B2Al2NP3 [P3m1], uniaxial [11-20] strain of -1% | r2SCAN+D3(BJ) | density of states within about 0.2 eV of the Fermi level 0.057 states/eV per atom
GaCoAu4 [Cmmm] | r2SCAN | density of states within about 0.2 eV of the Fermi level 0.318 states/eV per atom | spin polarisation near the Fermi level -5.44 % | shear modulus (Hill average) 22.83 GPa | Young's modulus (Hill average) 65.02 GPa | largest spin moment on one atom 1.959 μB | Poisson's ratio (Hill average) 0.424